First-principles data

crystal, symmetry, theory, remark, net spin moment [μB/atom]
Sc7Al8WF48, R-3, r²SCAN, the magnetic order is undecided, 0.0
Bi8Zn16NbV7O48, "P1, #1", r²SCAN, -, 0.0
V16OSe15, "Fmm2, #42", r²SCAN, -, 0.0
Ta3S4, "P63/m, #176", r²SCAN, -, 0.0
ScBr3, "P63/mmc, #194", r²SCAN+rVV10, -, 0.0
MgSn7Nb8O28, "C2, #5", HSE, -, 0.0
Cd4GeSe6, "Cc, #9", r²SCAN+rVV10, -, 0.0
MgBe2P2, "P-3m1, #164", HSE, -, 0.0
MgGa2GeN4, I-42m, DFT-LDA, -, 0.0
LiBaYO3, "Cmcm, #63", r²SCAN+rVV10, -, 0.0
AgCuSiTe3, P21/m, r²SCAN+rVV10, -, 0.0
In3GaP4, "P-43m, #215", r²SCAN+rVV10, -, 0.0
TiSnS3, "Pnma, #62", r²SCAN+rVV10, -, 0.0
PbZn16Ti7O32, "C2, #5", r²SCANh, -, 0.0
Ba2PN3, "Cmce, #64", r²SCAN, -, 0.0
Ca7Ti8SnTe8O48, P312, r²SCANh, -, 0.0